Simulation summary

Q: What does GGA-PBEsol give for Hf2Ti2N3 (space group R3m)?
A: The V/N is 12 Å^3/atom.

Q: What does LDA give for Co3PtSi4 (space group R3)?
A: The V/N is 11 Å^3/atom.